First-principles data

Task: estimate the DFT-PBEsol result for AgGa2S3I (Cm) (remark: without LO-TO splitting).
Answer: highest-frequency Γ mode without LO–TO splitting 367 cm^-1

Q: What does SevenNet-0 (machine-learned potential) give for ZrRh6Al (P4/mmm) (remark: without LO-TO splitting)?
A: The highest-frequency Γ mode without LO–TO splitting is 206 cm^-1.

Q: What does PET-OMat-S (machine-learned potential) give for BaPtZnGa2 (I-4m2) (remark: without LO-TO splitting)?
A: The highest-frequency Γ mode without LO–TO splitting is 185 cm^-1.

Task: estimate the PET-OMat-S (machine-learned potential) result for Ni2In (Cmcm) (remark: without LO-TO splitting).
Answer: highest-frequency Γ mode without LO–TO splitting 227 cm^-1

Q: What does DFT-PBEsol give for BaSrScHfO6 (F-43m) (remark: without LO-TO splitting)?
A: The highest-frequency Γ mode without LO–TO splitting is 777 cm^-1.

Q: What does DFT-PBEsol give for HfFeCoIn (F-43m) (remark: without LO-TO splitting)?
A: The highest-frequency Γ mode without LO–TO splitting is 231 cm^-1.

Q: What does PET-MAD-S 1.6 (machine-learned potential) give for AuCu5Sn6 (C2/m) (remark: without LO-TO splitting)?
A: The highest-frequency Γ mode without LO–TO splitting is 220 cm^-1.

Q: What does PET-MAD-S 1.6 (machine-learned potential) give for Mg3Cu2Zn2P4 (P-3m1) (remark: without LO-TO splitting)?
A: The highest-frequency Γ mode without LO–TO splitting is 331 cm^-1.

Q: What does SevenNet-l3i5 (machine-learned potential) give for Ba2NiO2F2 (I4/mmm) (remark: without LO-TO splitting)?
A: The highest-frequency Γ mode without LO–TO splitting is 331 cm^-1.

Task: estimate the DFT-PBEsol result for Nb4W2RuCu (R-3m) (remark: without LO-TO splitting).
Answer: highest-frequency Γ mode without LO–TO splitting 218 cm^-1

Q: What does PET-MAD-S 1.6 (machine-learned potential) give for BePb5S4Te2 (P3m1) (remark: without LO-TO splitting)?
A: The highest-frequency Γ mode without LO–TO splitting is 399 cm^-1.

Task: estimate the BEEF-vdW result for Au5Bi (P2/m) (remark: without LO-TO splitting).
Answer: highest-frequency Γ mode without LO–TO splitting 107 cm^-1

Task: estimate the rVV10 result for C28H22O2S4 (P21/c) (at 3 GPa) (remark: without LO-TO splitting).
Answer: highest-frequency Γ mode without LO–TO splitting 3182 cm^-1

Q: What does DFT-PBEsol give for Ca2BiI (R-3m) (remark: without LO-TO splitting)?
A: The highest-frequency Γ mode without LO–TO splitting is 196 cm^-1.

Task: estimate the DFT-PBEsol result for Rb2PbSe2O8 (R-3m) (remark: without LO-TO splitting).
Answer: highest-frequency Γ mode without LO–TO splitting 877 cm^-1

Q: What does PET-OMat-S+D3(BJ) (machine-learned potential) give for Zn5STe4 (Imm2) (remark: without LO-TO splitting)?
A: The highest-frequency Γ mode without LO–TO splitting is 295 cm^-1.